A surface Ru atom (bonded to 6 Al and 4 Ru, and to N of the adsorbate; 0.2 Å above the adsorbate-free surface's top heavy atom) beside reacted SiMe3(NHSiMe3) (split into C5H16NSi2 (on Ru) and CH3 (on Ru)) on pristine RuAl (110) facet (θ = 1.00 nm⁻²) was studied in r2SCAN+rVV10 (remark: other products may be lower), where its shortest bond length Ru-Al equals 2.57 Å, its longest bond length Ru-Al equals 2.66 Å, its shortest bond length Ru-Ru equals 3.00 Å, its longest bond length Ru-Ru equals 3.08 Å and its bond length Ru-N (to the adsorbate) equals 2.22 Å.